Calculated properties

Compound, System, Theory, Remark, Nonlocal dispersion term of the adsorption energy [eV]
Ta(NtBu)(NEt2)3 adsorbed on bare rutile SnO2(110), molecularly adsorbed at 0.58 per nm², r2SCAN+rVV10, "the gap nearly closes, so it's sensitive to the cell and method", -1.43